DFT results

1. •O≡Hf3 center near the interface of a-HfO2 with single-layer MoS2, 2.0 Å into the amorphous HfO2 from interface 1: HSE06+D3(BJ) (remark: one site in one model; the glass itself may hold the carrier; the carrier is trapped on other atoms nearby; this method missed its lab check) vertical level above valence band of monolayer MoS2 (charge 0 to -1) 1.82 eV, reorganization energy in the final charge state, q = 0 → -1 1.52 eV, configuration-coordinate difference ΔQ between the 0 and -1 charge states 5.5 amu^½ Å